Computed values

[LDA] ZrSnO4(110) surface (#15), 9.2 Å film: theoretical band gap = 2.69 eV
[HSE06] Y2Ir3Ga(10-10) surface (#194), 9.5 Å film: theoretical band gap = 0.00 eV
[SG4] SrNi2Ga2, film, in (001) orientation,, about 9 Å thick (on the ordered crystal's own axes), with Rh for the outermost Ni: theoretical band gap = 0.00 eV
[PBEsol] Ir5Rh4(001) surface (#71), 11.4 Å film: theoretical band gap = 0.00 eV
[HSE12s] ZrScPd16 (#12): theoretical band gap = 0.00 eV
[DD-r2SCANH] Sr5N2SeS (Cm): theoretical band gap = 1.97 eV
[sX-LDA] ordered In0.5Al0.5P0.5As0.5(010) surface (#8), 10.2 Å film: theoretical band gap = 1.33 eV
[AM05] WMo3Ru4 (P-6m2), (11-20) surface, 4.1 Å film: theoretical band gap = 0.00 eV